Q: What does DFT-HSE06 give for a substitutional Si impurity at the Ge site in Ga1 Ge1 Sb1 (P-3m1, #164) (1/8 substitution)?
A: The density of states within about 0.4 eV of the Fermi energy is 0.051 states/eV per atom.

Q: What does DFT-HSE06 give for Al1 Nb1 O4(010) (P21212, #18) (4.9 Å thick)?
A: The calculated bandgap energy is 4.18 eV.